Computed values

## orthorhombic AuAgY2Ba2Te6 in No. 38
DFT-LDA results
remark: doubtful: it includes the strain energy of another functional's geometry
energy of mixing ΔE_mix (reference states: BaYAgTe3 and BaYAuTe3, both in space group Cmcm): -0.257 meV/atom